Computed values

With rev-vdW-DF2, we obtain for O* on Rh(111) at an acac* precoverage of 1.3 nm⁻² (1.57 nm² cell, acac: acetylacetonate) a nearest-neighbour O_ads–Rh_surf distance of 2.00 Å.